First-principles data

We ran a fit to the RPA's screening (on r²SCAN's bands) on NaGaO$_{2}$ (Pnma) and found that its screening parameter μ is 1.35 Å⁻¹.
We ran r²SCAN+rVV10 on a (211) slab of RaNbO$_{3}$ (Pm$\bar{3}$m) and found that its surface energy σ is 1.59 J/m².